Computed values

La2Rh4GaP3 [P-4m2, No. 115]
functional: r²SCAN
product of resistivity and electron mean free path along the least favourable axis: 45.6 ×10⁻¹⁶ Ω m²